At the GW (G0W0@r2SCAN) level, Pb2ScTaO6 (space group Pmm2) (on the lattice of Pb2FeTaO6) shows a computed min. direct gap of 3.538 eV. According to PET-OMAD-S (machine-learned potential), monoclinic ordered Ga2S0.5Se2.5 (space group C2/m) has a ΔH_f of -0.39 eV per atom. At the MEAM (force field) level, Fe2Mn (space group C2/m) (+3% uniaxial strain along [010]) shows a V/N of 12.1 A^3/atom. According to r2SCAN+rVV10, cubic MnTl12 (space group Im-3) has an electronic DOS in a window of about ±0.4 eV centered on the Fermi energy of 0.500 states/eV per atom, a spin polarization near the Fermi level of -10.07 % and a maximum spin magnetic moment on a single atom of 4.336 Bohr magnetons. At the r2SCAN level, cubic SnSTe (space group F-43m) shows an incompressibility of 35 GPa. According to HSE06, monoclinic RbAlP (space group C2/m) (on the lattice of RbInP) has a computed min. direct gap of 1.445 eV. At the LDA level, tetragonal Tl2SeCl4Br2 (space group I4/mmm) (+1.5% biaxial strain in the (001) plane) (remark: doubtful) shows a reciprocal of the direction-averaged inverse hole effective mass of 1.314 mₑ. According to rVV10, triclinic C32H34N2O2S2 (space group P-1) (at 4.5 GPa) (remark: doubtful: the cell isn't fully relaxed) has a min. optical phonon freq. at Γ (imag. as negative) of 58.93 cm^-1. According to SG4, ZrSnPtSe3Te3 (space group Cm) (+2.4% biaxial strain in the (100) plane) has an electronic DOS in a window of about ±0.4 eV centered on the Fermi energy of 0.277 states/eV per atom. According to GFN1-xTB (tight binding), rhombohedral AgCl3 (space group R-3m) has an incompressibility of 35 GPa. According to PBEsol, rhombohedral Hf2Mn3Ga (space group R-3m) (at 20 GPa) has an electronic DOS in a window of about ±0.2 eV centered on the Fermi energy of 0.878 states/eV per atom. According to LDA, Tl2Se (space group P-3m1) has an electronic DOS in a window of about ±0.2 eV centered on the Fermi energy of 0.070 states/eV per atom.